bixbyite In2O3 in Ia-3, Zn–Mg defect pair (Zn_In–Mg_In), q = 0, 6-fold coordinated In site, host In–O bond lengths 2.13–2.23 Å by r2SCAN (remark: such values missed their lab check, which had only other elements) → initial-state shift in In 3d core-electron binding energy (ΔCEBE) from its perfect-crystal value, for a single atom 2.7 Å from the defect center -0.24 eV, initial-state shift in In 3d core-electron binding energy (ΔCEBE) from its perfect-crystal value, for a single atom 3.0 Å from the defect center -0.15 eV, initial-state shift in In 3d core-electron binding energy (ΔCEBE) from its perfect-crystal value, for a single atom 4.3 Å from the defect center -0.22 eV, initial-state shift in In 3d core-electron binding energy (ΔCEBE) from its perfect-crystal value, for a single atom 4.4 Å from the defect center -0.08 eV